According to PBE0-D3(BJ)/SMD//B3LYP-D4, Ge–Si bond oxidation in Ge(SiH3)(OH)2-SiH3 (SiGe model cluster) by aqueous ClO⁻ (3 additional explicit water molecules, 1 M etchant, single-step oxidation, alternative to the lowest pathway found) (remark: this method missed its lab check; ωB97M-V's barriers for Ge and SiGe are far above those from measured etch rates) has a maximum Gibbs energy rise from the reactants or any minimum to a later transition state at 25 °C of 43.2 kJ mol⁻¹. According to ωB97M-V//ωB97X-D3(BJ), gaseous Si(OH)2(OMe) (name: dihydroxo(methoxo)silicon) (remark: not checked against measurements) has a vertical ionization energy of 7.87 eV, an IP_ad of 6.35 eV, an EA (vertical) of 0.67 eV, an EA (adiabatic) of 1.48 eV and a vertical detachment energy of the anion of 2.27 eV. At the r2SCAN+rVV10 level, B3-type Al0.83Sc0.17N with Ga at 50% cation-site occupancy (relaxed lattice parameters and positions (zero stress), one Ga24Al16Sc8N48 SQS, no configurational averaging) shows an effective number of nearest neighbors of Ga of 4.0, an average bond length of Ga of 1.954 Å, an effective number of nearest neighbors of Sc of 4.0, an average bond length of Sc of 2.063 Å, an effective number of nearest neighbors of Al of 4.0 and an average bond length of Al of 1.900 Å. According to r2SCAN ΔSCF on r2SCAN+rVV10 geometries, a C atom (bonded to 2 H and 2 C; one of 2 alike) of intact adsorbed 3-hexyne on TiN(100) (clean surface) (coverage 0.86 × 10¹⁴ cm⁻²) (remark: its lab check passed, but had no case like this; a bond of the surface opens; the hole is probably overscreened in this small cell) has a C 1s core-electron binding energy (CEBE) from EF on a scale anchored to one measured line of 285.68 eV. At the r2SCAN+rVV10 level, neopentane adsorbed on α-cristobalite SiO2(101) with 4.9 single silanols per nm² (not dissociated, surface concentration 0.61E14 cm-2) shows a sum of the net atomic Bader charges over the adsorbate of 0.02 e and an E_vac(after adsorption) − E_vac(before adsorption) of -0.16 eV. According to r2SCAN-D4//ωB97X-D3(BJ), the reactant-side complex (gas-phase ligand exchange, TaF5 + Zn(C2H5)2 → Ta(C2H5)F4 + Zn(C2H5)F) (multiplicity = 1) (remark: not checked against measurements) has a H − H(separated reactants) at 298 K of -26.9 kJ mol⁻¹. At the transition-state theory on optB88-vdW//r2SCAN+rVV10 level, (tert-butylimido)tris(dimethylamido)tantalum adsorbed on a full inhibitor layer of aniline (bound by aniline → C6H6N* + ½ H2; 1.9 per nm²), less one molecule per cell, on bare Ru(0001) (1.57 nm² cell) (remark: not checked against measurements; with estimated vibrations) shows an Arrhenius activation energy of molecular desorption at 250 °C of 2.37 eV, a log10 of the first-order rate constant for molecular desorption in s⁻¹ at 150 °C of -4.6, a log10 of the first-order rate constant for molecular desorption in s⁻¹ at 250 °C of 0.8 and a log10 of the first-order rate constant for molecular desorption in s⁻¹ at 350 °C of 4.4. According to LAK on r2SCAN geometries, an In atom (neighbours O at 2.05, 2.13, 2.14, 2.20, 2.24 and 2.64 Å; nearest metal Ga at 2.82 Å; 4.5 Å from the defect) at an O vacancy (charge +1; the missing O was bonded to 1 Ga and 2 Zn; nearest metals Ga at 1.5 Å, Zn at 2.0 Å, Zn at 2.0 Å, Ga at 2.9 Å and Ga at 3.0 Å) in amorphous InGaZnO4 generated with a cooling rate of 3 K/ps (remark: a learned potential made the glass; this form is never the stable one in HSE06) has a l = 0 component of the spin population in the atom's PAW augmentation sphere of 0.002 electrons, an on-site p spin magnetisation within the PAW radius of 0.002 electrons and a d spin density integrated over the atom's PAW sphere of 0.001 electrons. According to B2GP-PLYP-D3(BJ)//ωB97X-D3(BJ), e + ZrI3 → I + ZrI2+ + 2e (dissociative ionization, gas phase) (remark: not checked against measurements; includes a large, rough spin-orbit shift) has a thermochemical onset at 0 K of 10.80 eV. According to rev-vdW-DF2, the reaction Al(CH3)Cl2* → AlCl2* + CH3* on Ni(111) (remark: this method missed its lab check; no saddle, as the path falls straight to the products) has a peak energy of the proposed reaction pathway with respect to the gaseous reactant of -1.57 eV. According to binary-encounter-Bethe (BEB) theory on Hartree-Fock orbitals with an ωB97M-V threshold, gaseous HfF4(NHMe2) (name: (dimethylamine)tetrafluorohafnium) (remark: not checked against measurements; Hartree-Fock's electronic state may differ from DFT's) has an electron-impact total ionization cross section (TICS) at 100 eV of 13.8 Å², an electron-impact total ionization cross section (TICS) at 200 eV of 12.3 Å², an electron-impact total ionization cross section (TICS) at 500 eV of 7.86 Å² and an electron-impact total ionization cross section (TICS) at 1000 eV of 4.95 Å². According to transition-state theory on r2SCAN+rVV10, (cyclopentadienyl)tris(dimethylamido)hafnium adsorbed on Cu2O(100) with 5.6 bridging OH per nm² (a model of copper's native oxide) (1.43 nm² cell, gas at 10 Pa) (remark: not checked against measurements) has a log10(θ) at adsorption-desorption equilibrium for the intact molecule, 250 °C, reactions ignored of -4.5. According to CCSD(T)//PBE0-D3(BJ), the gas-phase reaction SeCl2 + NH3 → SeCl(NH2) + HCl (remark: not checked against measurements) has a reaction enthalpy ΔHr at T = 298 K of -0.5 kJ mol⁻¹. At the binary-encounter-Bethe (BEB) theory on Hartree-Fock orbitals with an ωB97M-V threshold level, gaseous ZnMeF (name: fluoro(methyl)zinc) (remark: not checked against measurements) shows an electron-impact total ionization cross section (TICS) at 12 eV of 0.0559 Å², an electron-impact total ionization cross section (TICS) at 15 eV of 0.365 Å², an electron-impact total ionization cross section (TICS) at 20 eV of 1.56 Å², an electron-impact total ionization cross section (TICS) at 30 eV of 3.50 Å², an electron-impact total ionization cross section (TICS) at 50 eV of 5.45 Å² and an electron-impact total ionization cross section (TICS) at 70 eV of 6.14 Å². According to PBEsol on HSE06 geometries, Mg_Hf in monoclinic HfO2 (P2_1/c) (charge -1, spin 1/2, about C1 symmetry, nucleus: O with 3 Hf at 2.04 to 2.18 Å, 2.71 Å from the atom with the most spin) (remark: this charge is never the stable one) has an isotropic hyperfine interaction with the oxygen-17 nucleus of -7.39 MHz, a ¹⁷O anisotropic HFCC A_aniso (A∥ = A_iso + 2A_aniso) of -11.5 MHz and a net unpaired spin inside the atomic Voronoi polyhedron of 0.073 electrons. According to DD-PBE0 on r2SCAN+rVV10 geometries, Ti- and O-deficient BaTiO3 perovskite (1 V_Ti and 2 V_O in 8 formula units) (energetically most favorable arrangement found, stress-free monoclinic cell (Cm)) (remark: not checked against measurements) has a calculated E_gap of 3.7 eV. According to transition-state theory on r2SCAN+rVV10, the reaction Hf(NMe2)4 → Hf(NMe2)3* + NMe2* (Hf(NMe2)4 = tetrakis(dimethylamido)hafnium) at a full inhibitor layer of acetic acid (bound by AcOH → C2H3O2* + ½ H2; 6.8 per nm²) on bare Co(0001) (1.47 nm² cell, gas at 10 Pa) (remark: not checked against measurements; a structure isn't fully relaxed; from a constrained structure, not a true saddle; the final products' energy is unknown; the inhibitors move aside, over an unknown barrier; with estimated vibrations) has a log10 of the site-normalized net reaction rate in s⁻¹ at 150 °C, with competing channels neglected of -36.9, a log10 of the site-normalized net reaction rate in s⁻¹ at 250 °C, with competing channels neglected of -30.9 and a log10 of the site-normalized net reaction rate in s⁻¹ at 350 °C, with competing channels neglected of -26.8. At the ωB97M-V//ωB97X-D3(BJ) level, the gas-phase electron-impact dissociative ionization WO2Br2 + e⁻ → Br⁺ + WO2Br + 2e⁻ (remark: not checked against measurements) shows a thermochemical onset at 0 K of 15.53 eV. According to RPBE on PBEsol geometries, S on an interstitial site at the 1/2⟨111⟩ dislocation of screw character in cubic Mo (Im-3m) (Burgers vector b = 1/2⟨111⟩, ξ = ⟨111⟩, linear defect density of 1 per 8.1 Å) (remark: the same calculation in r2SCAN missed its lab check in other metals) has an Eb to the dislocation, positive if attractive of 3.42 eV. According to r2SCAN+rVV10, an unsupported (100) nanosheet comprising 6 cationic layers of antipolar Pbca-ZrO2 (uncapped and unpassivated, modeled in a 2×1 cell, hkl referred to a 10.1 × 5.3 × 5.1 Å unit cell) (remark: not checked against measurements) has a longitudinal surface stress along the 10.17 Å edge of the surface cell (negative if compressive) of 0.12 N/m, a tension-positive surface stress at right angles to the cell's 10.17 Å side of 2.19 N/m and an absolute value of the shear surface stress τxy with x parallel to the 10.17 Å lattice vector of 1.67 N/m. According to r2SCAN+rVV10, one Ti atom on freestanding graphene containing a 55-77 Stone-Wales defect (remark: not checked against measurements) has an Eb for penetration through the sheet, from the landing site of 3.14 eV. At the r2SCAN-D4//rev-vdW-DF2 level, the sublimation 1/4 Zn4(C5H9O)4(Et)4(s) → ZnC7H14O(g) (C5H9O has SMILES [O-]C1CCCC1) (molecular crystal, space group P21, 2 formula units per primitive cell) (remark: the same calculation in rev-vdW-DF2 missed its lab check on differences between like compounds) shows an electronic sublimation energy (no vibrational corrections) of 175.4 kJ mol⁻¹ and a ΔH_sub(298 K) estimated as ΔE_static − 2RT of 170.4 kJ mol⁻¹. At the ωB97M-V/SMD//B3LYP-D4 level, the aqueous oxidation of the Si-Si bond of Si(SiH3)F2-SiH3 (a cluster model of silicon) by ClO⁻ (3 further explicit waters, etchant at 1 mol/L, multistep oxidation) (remark: this method missed its lab check) shows a free energy of the pre-reaction complex with respect to the isolated reactants at 25 °C of 28.9 kJ mol⁻¹, a ΔG of the adduct intermediate with respect to the separate reactants at 25 °C of -15.6 kJ mol⁻¹, a Gibbs energy of the second transition state relative to the separated reactants (Si-O forms, Si-Si breaks and O-Cl breaks, 25 °C) of 10.3 kJ/mol and a G(product complex) − G(separated reactants) at 25 °C of -511.2 kJ mol⁻¹. At the DFT-r2SCAN level, interstitial Mo in Al8Mo3 (C2/m) (cell with β = 101°) (remark: not checked against measurements; its lowest form is Mo on Al's site plus Al interstitial; a lower path may exist) shows a migration volume ΔVm (∥ a) of 5.9 Å^3, a Vineyard attempt frequency along a of 1.0 THz and an absolute value of the saddle-point imaginary phonon frequency for diffusion along a of 3.1 THz.